{"compound": "molybdenum diarsenide", "space_group": "C2/m", "method": "PBEsol", "density of states within about 0.2 eV of the Fermi energy [states/eV per atom]": 0.348}